r2SCAN+U shifted to the HSE06 gap predicts that MgMn2O4 (Cc, no. 9) has a RI at 589 nm (almost normal to the bc plane) of 2.20, a refractive index nb at 589 nm of 2.39 and a refractive index at 589 nm at 6° to the c axis of 2.42.